Calculated properties

crystal; space group; method; remark; result
monoclinic Sc3Y5O4; C2, no. 5; MS-PBEl; -; computed band gap 0.00 eV
Sn2PbSiO8; Imm2; PBE0; -; computed smallest direct gap 2.912 eV
orthorhombic AlYBa2O5; Imma, no. 74; PBEsol; -; "lowest optical phonon at the zone centre (negative if imaginary) -75.15 cm⁻¹; mean electronic relative permittivity 3.961; long-wavelength refractive index (mean over directions) 1.990"
tetragonal GaB2N2P; I-4m2, no. 119; LDA; doubtful; mean electron effective mass 0.41 m_e
orthorhombic GaPd; Pnma, no. 62; HSE06; -; computed band gap 0.00 eV
cubic AuFe4Ti; F-43m, no. 216; EAM (force field); -; lowest optical phonon at the zone centre (negative if imaginary) 113.1 cm⁻¹
monoclinic BiSn3Cd3As2Sb3; Cm, no. 8; r²SCAN+SOC; -; density of states within about 0.4 eV of the Fermi level 0.146 states/eV per atom
trigonal Sn2TiTaC4; P3m1, no. 156; r²SCAN; -; "density 7.186 g/cm³; mean distance to the nearest neighbour 2.090 Å; lattice constant a 3.467 Å; lattice constant c 11.41 Å; mean distance from the Ta site to its 4 nearest neighbours 2.094 Å"
cubic SnAg4Mg; F-43m, no. 216; r²SCAN; -; formation energy 0.00 eV/atom
tetragonal TlZnCsCl4; I4mm, no. 107; HSE06+BSE; -; "binding energy of the lowest direct exciton 0.898 eV; energy of the lowest bright exciton 4.146 eV; refractive index at 589 nm with excitons 1.964"
BaRhAl2; R-3m; HSE12s; -; computed band gap 0.00 eV
rhombohedral ordered Ge0.1Si0.9; R3m, no. 160; OFR2; -; hole mass (harmonic mean over directions) 0.218 m_e